Calculated properties

formula & space group & case & theory & remark & result \\
\hline
Ti₃Co₂Cu intermetallic & - & (110)-oriented film, about 8 Å thick, with Rh for the outermost Co & r2SCAN meta-GGA & - & magnetic moment 0.1 μB per atom \\
Ni₂Sn intermetallic & P6₃/mmc & - & r2SCAN meta-GGA & - & unit cell dimension a 4.246 Å; c 5.223 Å \\
La₃IrAu intermetallic & Cmcm & (110)-oriented surface, 11.9 Å film & BEEF-vdW & - & WF 3.0 eV \\
Mg₂VBr₆ (magnesium vanadium bromide) & C2/m & isolated sheet, 1 layer & r2SCAN+D3(BJ) & doubtful: differences from other cells or methods may come from unequal k-meshes, smearings or other settings & electron effective mass 1.84 m_e \\
Pb₇Se₂Te₅ & P1̄ & Sn_Pb (site 1 of 4), 1 in 14 & DD-r2SCANH & - & computed largest spacing between adjacent energy levels near the Fermi level 0.893 eV; computed highest occupied to lowest unoccupied eigenvalue gap 0.893 eV \\
Ir₄Mg₂CdSi (iridium magnesium cadmium silicide) & Fmm2 & - & HSE12s & - & computed E_g 0.0 eV \\
SrLa₃Au₄ intermetallic & P4/mmm & V_La× (site 3 of 3), 32-atom cell & AM05 & - & density of states N(E) averaged over approximately E_F ± 0.4 eV 0.804 states/eV per atom \\
Au₃In₂Bi intermetallic & Cmcm & - & GAM & doubtful: it includes the strain energy of another functional's geometry & E_form 0.1 eV per atom \\
GeTe₂ & I4̄2d & In_Ge, 6.25% In & DFT (PBEsol) & - & unit cell dimension a 5.775 Å; c 11.34 Å; ⟨d_NN⟩ (dopant site, 4-fold coordination) 2.791 Å; per-atom volume change ΔV/V_0 -1.044 % \\
KAcCl₄ (potassium actinium chloride) & P4/mmm & V_Cl×, 24-atom cell & HSE06 hybrid DFT & - & computed largest spacing between adjacent energy levels near the Fermi level 4.388 eV; computed highest occupied to lowest unoccupied eigenvalue gap 1.078 eV; M_tot per cell 1 Bohr magnetons; largest local spin magnetic moment μ_spin 0.078 Bohr magnetons \\
ScAgTiSeS3 & C2/m & - & B1WC & doubtful: it includes the strain energy of another functional's geometry & formation energy referenced to the Imma phases of ScAgTiS₄ and ScAgTiSe₄ 9.445 meV per atom \\
Cd7ZnSe5Te3 & Pm & neutral Zn-on-Te antisite (site 3 of 3), 32-atom cell, from the pure elements & HSE06 hybrid DFT & - & formation energy E_f 3.3 eV \\
Ag₄Co₃IrTe₈ (silver cobalt iridium telluride) & R3̄m & - & MACE-MPA-0 (machine-learned potential) & - & c44 8.80 GPa; maximum zone-centre phonon frequency ω_max of the modelled cell 245.8 cm^-1; isotropic Poisson ratio (VRH) 0.356 \\
D022 Ni₃W & - & - & MACE-MPA-0 (machine-learned potential) & without LO-TO splitting & top zone-centre optical mode 238 cm^-1 \\
LuAgTe2 & P-421m & (100) surface, 10.3 Å film & WC & doubtful: it includes the strain energy of another functional's geometry & surface energy 0.6 J m⁻² \\
HgCu₂SiSSe₃(010) slab & Cm & 12.0 Å film & HSE06 hybrid DFT & - & electron affinity 4.6 eV \\
4Hb-TaS₂ & - & Br_S (site 1 of 2), 1 in 24 & PET-OMat-S (machine-learned potential) & doubtful: it includes the strain energy of another functional's geometry & substitution energy 0.2 eV \\
ZnGaSnSb₃ (zinc gallium tin antimonide) & Imm2 & - & DFT (PBEsol) & without LO-TO splitting & top zone-centre optical mode 209 cm^-1 \\
PdPtGe (palladium platinum germanide) & P6₃mc & V_Pd×, 36-atom cell, from the pure elements & PET-OMat-S (machine-learned potential) & - & formation energy E_f 0.9 eV \\
CdPb₂O₂BrCl & P1̄ & - & B3PW91 & - & computed E_g 3.6 eV \\
BeCd4Se2S3 & C2 & - & WC & doubtful: it includes the strain energy of another functional's geometry & E_form -0.7 eV per atom \\
CeAgCd₂ intermetallic & Fm3̄m & Ag_Cd×, 32-atom cell, from the pure elements & DFT (PBEsol) & - & formation energy E_f 0.3 eV \\
Sc5Al3 & I4/mmm & (100) surface, 4.3 Å film & r2SCAN meta-GGA & - & WF 3.1 eV \\
CrAs2 & Cmc21 & (100) surface, 9.1 Å film & DFT (PBEsol) & doubtful & magnetic moment 0.2 μB per atom \\
BiSbIn₆S₁₂ & Pm & - & DFT (PBEsol) & - & formation energy referenced to the P21/m phases of BiIn₃S₆ and SbIn₃S₆ -0.299 meV per atom \\
Pb5Sn3SeTe7 & R3m & Sb substituting for Te (site 5 of 7), 4.76% Sb & r2SCAN meta-GGA & - & computed largest spacing between adjacent energy levels near the Fermi level 0.602 eV; computed highest occupied to lowest unoccupied eigenvalue gap 0.000 eV \\
YPt₂Al intermetallic & R3̄m & (112̄0)-oriented surface, 8.7 Å film & HSE06 hybrid DFT & - & WF 4.3 eV \\
Y₆In₂C (yttrium indium carbide) & Fm3̄m & (111)-oriented surface, 22.4 Å film & r2SCAN meta-GGA & - & WF 3.6 eV \\
CoNiZnGe (cobalt nickel zinc germanide) & F4̄3m & V_Zn×, 32-atom cell & r2SCAN meta-GGA & - & average outward displacement of the defect's nearest neighbors -0.010 Å; displacement d_max of the most displaced host atom 0.058 Å \\
Ti₂Ru₃Ir₃Al₄ intermetallic & Imm2 & Rh_Ir (next to 6 Al, 4 Ir, 2 Ru and 2 Ti), 1 in 6 & r2SCAN meta-GGA & - & density of states N(E) averaged over approximately E_F ± 0.4 eV 0.253 states/eV per atom \\
Os₃Ag₃K₃I₂Cl₁₆ & P1 & far pair & HSE06 hybrid DFT & - & computed highest occupied to lowest unoccupied eigenvalue gap 1.238 eV; M_tot per cell 6 Bohr magnetons; largest local spin magnetic moment μ_spin 1.371 Bohr magnetons \\
BaClBr & Pnma & Cl_Br×, 24-atom cell & HSE06 hybrid DFT & - & average outward displacement of the defect's nearest neighbors -0.075 Å; displacement d_max of the most displaced host atom 0.103 Å \\